First-principles data

* RP Ca₂HfO₄, stress-free, space group Pbca, the ideal Ruddlesden-Popper cell's axes a ≤ b: PBEsol on r2SCAN+rVV10 geometries (remark: not checked against measurements) avg. Ca Born effective charge (BEC, aa component) 2.31 e, average Born dynamical charge of Ca along b 2.32 e, avg. Ca Born effective charge (BEC, cc component) 2.50 e, avg. Hf Born effective charge (BEC, aa component) 5.51 e, average Born dynamical charge of Hf along b 5.51 e, avg. Hf Born effective charge (BEC, cc component) 4.83 e
* CaZrO₃ (perovskite), orthorhombic Pnma film, (110) epitaxy, isotropic in-plane strain +2%, pseudocubic axes b ≥ a: PBEsol on r2SCAN+rVV10 geometries (remark: not checked against measurements) avg. Ca Born effective charge (BEC, aa component) 2.44 e, average Born dynamical charge of Ca along b 2.44 e, avg. Ca Born effective charge (BEC, cc component) 2.35 e, avg. Zr Born effective charge (BEC, aa component) 5.88 e, average Born dynamical charge of Zr along b 5.88 e, avg. Zr Born effective charge (BEC, cc component) 5.71 e